I4/mmm Na3PaF8(001) on I-4 ZnAl2Se4(100) | r²SCAN+rVV10 | work of separation per unit area 0.152 J/m² | shortest nearest-neighbour distance across the interface 3.24 Å | interface dipole potential step ΔV -0.464 eV
hexagonal WB2(0001)/rhombohedral NiBr2(0001) | r²SCAN+rVV10 | shortest nearest-neighbour distance across the interface 2.66 Å | interface dipole potential step ΔV -0.0192 eV
In0.1875Al0.3125Ga0.5As/In0.5625Ga0.4375As0.0625P0.9375 heterojunction on a (001) Al0.75Ga0.25As substrate | HSE06 + SOC | conduction band step from the first layer to the second layer -0.0887 eV | valence band step from the second layer to the first layer 0.308 eV | calculated energy gap of the first layer 1.54 eV | calculated energy gap of the second layer 1.76 eV
rhombohedral NaRhO2(0001)/hexagonal AlN(0001)A stack | r²SCAN+rVV10 with HSE06 band edges | valence band step from the substrate to the film 0.206 eV | conduction band step from the substrate to the film -2.19 eV
tetragonal TmOI(001)/hexagonal WSe2(0001) stack | r²SCAN+rVV10 with HSE06 band edges (remark: 4f levels left out) | valence band step from the substrate to the film -1.64 eV | conduction band step from the substrate to the film 0.958 eV
cubic GaP(110)/tetragonal InGaSb2(100) [zincblende (110)] | r²SCAN+rVV10 | work of separation per unit area 0.735 J/m² | shortest nearest-neighbour distance across the interface 2.56 Å | interface dipole potential step ΔV 0.375 eV
CaFe2O4-type SrY2O4(001)/cubic SrF2(111) | r²SCAN+rVV10 | work of separation per unit area 0.844 J/m² | shortest nearest-neighbour distance across the interface 2.39 Å | interface dipole potential step ΔV 0.0568 eV
I-4 ZnAl2Te4(100) on F-43m GaSb(100) | r²SCAN+rVV10 | shortest nearest-neighbour distance across the interface 2.60 Å
P2/c YTaO4(001) on R-3m CaCN2(01-12) | r²SCAN+rVV10 | work of separation per unit area 0.864 J/m² | shortest nearest-neighbour distance across the interface 2.30 Å | interface dipole potential step ΔV 0.714 eV
interface between Pb3Os and amorphous Al2O3 | r²SCAN with HSE06 band edges (remark: a learned potential made the glass; doubtful) | Φ_Bp 4.18 eV
I41/a BaAu2O4(110) on R-3c Al2O3(01-12) | r²SCAN+rVV10 with HSE06 band edges | valence band step from the substrate to the film 1.45 eV | conduction band step from the substrate to the film -3.75 eV
P-3m1 Ta2C(01-11) on Pnma YScO3(001) | r²SCAN+rVV10 | shortest nearest-neighbour distance across the interface 1.98 Å | interface dipole potential step ΔV 1.69 eV
hexagonal CdSe(11-20)/rhombohedral MgCN2(11-20) | r²SCAN+rVV10 | work of separation per unit area 0.659 J/m² | shortest nearest-neighbour distance across the interface 2.35 Å | interface dipole potential step ΔV 0.662 eV
orthorhombic CaBr2(100)/orthorhombic BaSiO3(001) stack, fit 2 | r²SCAN+rVV10 with HSE06 band edges | valence band step from the substrate to the film -0.714 eV | conduction band step from the substrate to the film -1.29 eV
ML GaS in contact with Au(111) | r²SCAN+rVV10 | work of adhesion W_adh for rigid separation 0.465 J/m² | interlayer distance 2.96 Å | contact work function 5.18 eV | VL shift on addition of the two-dimensional layer -0.776 eV
tetragonal Si3Ge(112) [diamond structure (110)] with a hexagonal Ti2InN(0001) overlayer | r²SCAN+rVV10 with HSE06 band edges (remark: this method failed a lab check: a barrier's change between two metals on one substrate) | Φ_Bn 0.208 eV | Φ_Bp 0.617 eV